Computed values

LDA predicts that ordered SnS0.8Se0.2 (space group Immm) ((001) in-plane biaxial strain of -1%) has an E(ε) − E(0) of 1.809 meV per atom and a mean in-plane stress (negative in compression) of -1.247 GPa. GGA-PBEsol predicts that thortveitite-type Zn2V2O7 (uniaxially strained by -1.2% along [100]) has an E(ε) − E(0) of 0.468 meV per atom and a uniaxial stress σ (positive in tension) of -0.836 GPa. Tersoff (force field) predicts that GeSi4 (space group R3m) (-0.75% uniaxial strain along [11-20]) has an E(ε) − E(0) of 0.505 meV per atom and a uniaxial stress σ (positive in tension) of -1.053 GPa. PET-OMat-S (machine-learned potential) predicts that H2CoSeO5 (space group C2/c) (-2% biaxial strain in the (001) plane) has an E(ε) − E(0) of 3.343 meV per atom and a mean in-plane stress (negative in compression) of -2.474 GPa.